Computed values

At the r2SCAN+rVV10 level, cubic TaBaO3 in Pm-3m shows a density of electronic states g(E) within roughly 0.4 eV on either side of the Fermi level of 0.232 states/eV per atom.
According to rev-vdW-DF2, hexagonal ZrTa3N4 in P-6m2 has a density of electronic states g(E) within roughly 0.2 eV on either side of the Fermi level of 0.284 states/eV per atom.
At the DFT (r2SCAN) level, tetragonal Ti2ZrHfAs2 in I4mm (at a pressure of 10 GPa) (remark: without LO-TO splitting) shows a highest Γ-point phonon frequency of 388 1/cm.
At the DFT (PBEsol) level, tetragonal ordered CdS0.8Se0.2 in I-4 shows an electron band mass of 0.10 m_e.